{"formula": "ScZr", "sg": "Cmcm", "xc": "r²SCAN", "V/N [Å^3/atom]": 23.8}